Calculated properties

According to PBEsol ΔSCF on r2SCAN+rVV10 geometries, a surface Ru atom (bonded to 6 Al and 4 Ru, and to Cl of the adsorbate; 0.1 Å above the adsorbate-free surface's top heavy atom; one of 4 alike) beside intact adsorbed Si2Cl6 on pristine RuAl(110) (adsorption density 1.00 nm⁻²) (remark: its lab check passed, but had no case like this; its calibration, in a metal, may not carry over; at best metastable, as a reacted form is lower) has a core-level Ru 3d5/2 binding energy (from the Fermi level, calibrated to one measured line) of 278.72 eV.

At the r2SCAN ΔSCF on r2SCAN+rVV10 geometries level, a surface Ru atom (bonded to 9 Ru, and to O of the adsorbate; level with the adsorbate-free surface's top heavy atom) beside intact adsorbed BuOH on bare Ru(0001) (coverage 0.99 per nm²) (remark: its lab check passed, but had no case like this) shows a core-level Ru 3d5/2 binding energy (from the Fermi level, calibrated to one measured line) of 279.82 eV, a core-level Ru 3d5/2 binding-energy shift (relative to the substrate's own line) of -0.17 eV, an initial-state part of the Ru 3d5/2 shift (relative to the substrate's own line) of -0.13 eV and a final-state (screening) part of the Ru 3d5/2 shift (relative to the substrate's own line) of -0.04 eV.